According to TASK on r²SCAN geometries, Nb-doped rutile GeO2 (P42/mnm) with 4.17% of the Ge sites substituted (1.5×10²¹ cm⁻³) (periodic charge-neutral doping, pristine r2SCAN lattice constants, SOC not included) (remark: not checked against measurements; other states lie between the host-like edges) has a calculated change in the band gap on doping (between the host-like band edges) of 0.227 eV.
At the DFT-PBEsol level, a single Zn adatom on Si(100)-(2×1), with one OH and one H on each dimer, and every OH on the same side of the row (remark: the same calculation in r2SCAN+rVV10 missed its lab check on metal adatoms; the adatom is only metastable, as it can react with the surface) shows an adsorption energy from the free atom (negative if bound) of -0.406 eV.
According to r²SCAN ΔSCF on r²SCAN+rVV10 geometries, a Cl atom (in Cl4H3N2Si2; bonded to Si; one of 4 alike) of the adsorbed product of the step N-Si(SiCl3)Cl2* + N2H4 → N-Si(SiCl3)Cl(NHNH2)* + HCl (earlier: Si2Cl6 binds at N-H and loses Cl as HCl; SiCl3 = trichlorosilyl) on β-Si3N4(0001) slab terminated by 6.0 NH2 and 6.0 NH per square nanometer of surface (adsorption density 0.67 nm⁻²) (remark: its lab check passed, but had no case like this; the product may have lower forms) has a core-level Cl 2p3/2 binding energy (from the vacuum level of the adsorbate-free surface, calibrated to one measured line) of 204.64 eV.
According to optB86b-vdW on r²SCAN geometries, Os diffusing by the vacancy mechanism in Zr (P6_3/mmc, No. 194) (on the Zr sublattice, in a pair with one Zr vacancy) (remark: the same calculation in r2SCAN missed its lab check on differences between solutes) has an activation energy of diffusion with equilibrium vacancies of 2.94 eV and an activation energy of diffusion at a fixed vacancy concentration of 0.77 eV.
At the rev-vdW-DF2 level, F absorbed interstitially just beneath the NiSi(010) surface with Ni/Si termination (b < a < c, F adlayer at 10.4 nm⁻² (6/cell), most weakly held adatom, most stable subsurface site (≤ 2.15 Å), coadsorbed atoms left on the surface) (remark: a whole plane shifted sideways, so it may depend on the slab's size; metastable, as a structure with a displaced host atom lies lower) shows a vibrational frequency of F in the fixed host (lowest of three modes) of 194 cm⁻¹, a vibrational frequency of F in the fixed host (middle of three modes) of 227 cm⁻¹ and a vibrational frequency of F in the fixed host (highest of three modes) of 479 cm⁻¹.
At the rev-vdW-DF2 level, the reaction Al(CH3)2ClI* → Al(CH3)2I* + Cl* on Al-terminated D023-ZrAl3(110) (remark: this method puts whole depositions too far uphill) shows a reaction energy (each species adsorbed separately) of -0.33 eV.
At the r²SCAN+rVV10 level, a neutral Ge atom on Ga's site in clean GaAs(111)A-2×2 (1.66 nm² cell) (remark: this method missed its lab check) shows a segregation energy from the fifth atomic layer to the top atomic layer (negative if favourable) of -0.35 eV and a segregation energy from the fifth atomic layer to the third atomic layer (negative if favourable) of -0.22 eV.
According to DFT (r2SCAN), Rh migration by the interstitial mechanism in Ta2AlC (P63/mmc) (remark: not checked against measurements) has a migration barrier (within the (001) plane) of 0.60 eV, a upper bound on the migration barrier (in all three dimensions) of 9.67 eV and a solution energy at the highest saddle (against bulk Rh) of 0.80 eV.
At the r²SCAN ΔSCF level, the Nb_Zr-Ca_Zr complex in monoclinic ZrO2 (charge -1, atom: O with 1 Nb at 1.85 Å, 1 Zr at 2.19 Å and 1 Ca at 2.28 Å, 1.9 Å from the defect) (remark: such values missed their lab check) shows a core-level O 1s binding-energy shift (relative to the same site in the perfect crystal) of -0.07 eV, a core-level O 1s binding-energy shift (relative to the mean over O's sites in the perfect crystal) of -0.29 eV, an initial-state part of the O 1s shift (relative to the same site in the perfect crystal) of 0.11 eV and a final-state (screening) part of the O 1s shift (relative to the same site in the perfect crystal) of -0.18 eV.
At the r²SCAN+rVV10 level, polar orthorhombic (Pca21) ZrO2 with La on 6.25% of the cation sites and Ta on 6.25% of the cation sites (biaxially strained (+2%) (001) film, single Zr28La2Ta2O64 SQS, coherent polarization reversal, O-crossing path through Pbcm (cation planes traversed)) shows a volume per cation site (at the transition state) of 34.35 Å³ and a calculated band gap (at the transition state) of 3.85 eV.
According to DFT-PBEsol, Ni substituted for W at the (211) twin boundary of C11b-type WSi2 (A = 0.85 nm² per solute) (remark: not checked against measurements) has a segregation energy from a substitutional site in bulk WSi2 (negative if bound) (most stable site) of -0.78 eV.
At the RPBE//rev-vdW-DF2 level, the elementary step SiH3N(CH3)2* → SiH2N(CH3)2* + H* on the F-precovered (5.1 per nm²) Si-terminated IrSi(011) surface, axes b < a < c (periodic surface cell of 1.57 square nanometres) (remark: only an estimate, as no saddle converged; the clean surface's value is doubtful) shows an energy of the transition state less that on the clean surface, both relative to the gas of 0.31 eV.
At the HISS level, Ni_i in m-HfO2 (μ_tot(q = +3) = 1 μB, μ_tot(q = +2) = 0 μB) (remark: the host also self-traps holes; such values missed their lab check) shows a vertical photoionization energy (hole release from charge +3) of 1.77 eV.
At the r²SCAN+rVV10 level, a surface Pd atom (bonded to H and 9 Pd; level with the adsorbate-free surface's top heavy atom; one of 8 alike) beside reacted Si2H6 (split into 2 × SiH (on Pd) and 4 × H (on Pd)) on bare Pd(111) slab (adsorption density 0.95 nm⁻²) (remark: other products may be lower) shows a bond length Pd-H of 1.76 Å, a shortest bond length Pd-Pd of 2.70 Å and a longest bond length Pd-Pd of 2.78 Å.
According to DFT (r2SCAN), a near-interfacial H_i defect in the Al2O3-on-4H-SiC(0001) structure (0.2 Å from interface 2 on the amorphous Al2O3 side, C face (000-1) of 4H-SiC, q = +1: 1 C bonds, q = -1: 1 C bonds) (remark: one site in one model; shallow levels aren't counted; includes a wider rearrangement of the stack) has a stable charge with the Fermi level at the VBM of 4H-SiC of 1 e and a stable charge with the Fermi level at the CBM of 4H-SiC of -1 e.
According to DFT-PBEsol, wurtzite GaN alloyed with Mg and Sn at 25% and 25% of the cation sites, respectively (zero pressure, single Ga24Mg12Sn12N48 SQS realization, lowest switching path found with all atoms free to move independently, 48 f.u.) (remark: not checked against measurements) has a switching barrier of 87.5 meV per formula unit.
At the r²SCAN+rVV10//rev-vdW-DF2 level, SiI3OCH3* on NbSi2(10-12) (Si-terminated) with 11.7 O per nm² pre-adsorbed (periodic surface cell of 1.53 square nanometres) (remark: the same calculation in rev-vdW-DF2 missed its lab check on clean surfaces; the surface itself rearranges; the layer has a lower arrangement that the search missed; may include a further rebuilding of the surface) shows an adsorption energy (negative if bound) of -0.85 eV.
At the hybrid DFT (HSE06) level, Ta on Hf's site in HfZrO4 (Pc) (polar orthorhombic phase, Hf and Zr in alternate (001) planes, charge -2, spin 1/2, about C1 symmetry, nucleus: O with 2 Hf at 2.13 to 2.26 Å and 2 Zr at 2.15 to 2.25 Å, 3.7 Å from the atom with the most spin) (remark: this charge is never the stable one) shows an isotropic ¹⁷O hyperfine coupling a of -6.59 MHz, an axial ¹⁷O hyperfine coupling b (A∥ = a + 2b) of -1.44 MHz, a quadrupole coupling eQVzz/h of ¹⁷O of -1.46 MHz, a field-gradient asymmetry η of 0.22, a net spin on the atom (in its Voronoi cell) of 0.021 electrons and a net s spin on the atom (in its PAW sphere) of 0.001 electrons.
According to PBEsol ΔSCF on r²SCAN geometries, an added O atom (bonded to 5 Ti at 2.10 to 2.22 Å; 2.3 Å into the electrode from the electrode's outer plane) at interstitial O (2.3 Å into the electrode from the electrode's outer plane) in a stack of sandwich of non-crystalline ZrO2 between TiN(001) slabs (oxygen content raised by 5.2 atoms per nm²) (remark: atoms' shifts narrowly missed their lab check; one small model of the interface; includes a wider rearrangement of the stack; atoms move off their sites) has a core-level O 1s binding energy (from the Fermi level, calibrated to one measured line) of 531.00 eV.
At the DFT (r2SCAN) level, an O atom (bonded to 2 Ga and 1 Zn; 3.19 Å from the defect) at interstitial H (charge -1; as a hydroxyl; nearest metals Zn at 2.4 Å, Zn at 2.4 Å, Zn at 2.5 Å, Zn at 2.6 Å and Ga at 2.7 Å) in amorphous Ga-Zn oxide (Ga:Zn = 1:1) (remark: not checked against measurements; a learned potential made the glass; metals trap two of the electrons; includes a lasting rearrangement of the glass; without the cell's charged background, about 0.2 eV higher per unit of positive charge; with the core hole its sign may differ) shows an initial-state O 1s binding-energy shift (relative to its element's mean in the defect-free film) of 0.30 eV and an initial-state O 1s binding-energy shift (relative to the same atom without the defect) of 0.07 eV.
According to r²SCAN ΔSCF, an In atom (neighbours O at 2.12, 2.20, 2.22, 2.26 and 2.44 Å; H at 1.81 Å; nearest metal Zn at 3.19 Å; 1.8 Å from the defect) at interstitial H (charge -1; as H on metal; nearest metals In at 1.8 Å, Zn at 2.2 Å, Zn at 2.5 Å, In at 2.7 Å and In at 3.0 Å) in amorphous In-Zn oxide (In:Zn = 2:1) (remark: not checked against measurements; a learned potential made the glass; usually not the lowest form at this charge; includes a lasting rearrangement of the glass; without the cell's charged background, about 0.2 eV higher per unit of positive charge) has a core-level In 3d binding-energy shift (relative to its element's mean in the defect-free film) of -0.26 eV.
According to HSE06//r²SCAN+rVV10, hexagonal La2O3(0001), originally bare, with an adsorbed HCl density of 3.3 nm⁻² (in-plane supercell area: 1.20 nm2) (remark: a rebuilt layer, which a real surface needn't reach) has a highest occupied level of the slab's upper half (relative to vacuum) of -6.97 eV and a lowest unoccupied level of the slab's upper half (relative to vacuum) of -1.93 eV.
According to r²SCAN+rVV10, Li_i in tellurobismuthite (Bi2Te3) has a Bader charge of the Li atom (defect charge +1) of 0.89 e.
At the transition-state theory on PBEsol with r²SCAN+rVV10's prefactor level, a single titanium adatom at a close-packed step of Ir(100) (remark: the same calculation in r2SCAN+rVV10 missed its lab check on barriers) shows a rate per path of descending the step by a hop (25 °C) of 1.7e-14 s⁻¹, a rate per path of descending the step by a hop (100 °C) of 3.3e-09 s⁻¹, a rate per path of descending the step by a hop (250 °C) of 0.0035 s⁻¹ and a rate per path of descending the step by a hop (400 °C) of 7.6 s⁻¹.